| compound | space group | system | functional | surface energy [J/m2] |
|---|---|---|---|---|
| tetragonal LaAg4Al2 | I4/mmm, no. 139 | (100) surface plane, film thickness 7.0 Å | GGA-PBEsol | 1.22 |